compound & space group & theory & calculated minimum direct energy gap [eV] & calculated band gap including spin-orbit coupling [eV] & calculated density [g/cc] & signed distance to the hull of all other phases (positive above) [meV atom⁻¹] \\
\hline
rhombohedral TlTaF$_6$ & R$\bar{3}$ & hybrid DFT (HSE06) & 6.99 & 6.70 & 5.64 & 9 \\